[r²SCAN+rVV10] AgBSe₂ (space group P1̄, triclinic): B/G ratio = 1.88, longitudinal speed of sound = 2.48 km s⁻¹, transverse sound velocity = 1.39 km s⁻¹, mean sound velocity vm = 1.54 km s⁻¹, Debye temperature = 159 K, minimum lattice thermal conductivity = 0.35 W/m·K